r2SCAN+U predicts that Na2CaNpF8 (I-4m2) has a closest Np–F contact distance of 2.27 Å, a closest Ca–F contact distance of 2.35 Å and a closest Na–F contact distance of 2.40 Å.

r2SCAN+U gives LiPbCeBr6 (P-31c) a closest Li–Br contact distance of 2.77 Å, a closest Ce–Br contact distance of 2.92 Å and a closest Pb–Br contact distance of 3.05 Å.

r2SCAN+rVV10 gives In2SnS (I-42d) a closest In–S contact distance of 2.65 Å and a closest In–Sn contact distance of 2.77 Å.

DFT-r2SCAN predicts that YTi2Pd9 (P4/mmm) has a closest Ti–Pd contact distance of 2.70 Å, a nearest-neighbour Pd–Pd distance of 2.73 Å and a closest Y–Pd contact distance of 2.80 Å.

DFT-r2SCAN predicts that SrPdAu4In (I-4m2) has a closest Pd–In contact distance of 2.69 Å, a nearest-neighbour Au–Au distance of 2.83 Å and a closest Sr–Au contact distance of 3.13 Å.

DFT-r2SCAN predicts that DyCuCd (P-62m) has a closest Cu–Cd contact distance of 2.68 Å and a closest Dy–Cu contact distance of 2.96 Å.

DFT-r2SCAN gives MnPt5 (P4/mmm) a closest Mn–Pt contact distance of 2.69 Å and a nearest-neighbour Pt–Pt distance of 2.77 Å.

DFT-r2SCAN gives PbZr2O2 (I4/mmm) a closest Zr–O contact distance of 2.17 Å and a closest Pb–Zr contact distance of 3.20 Å.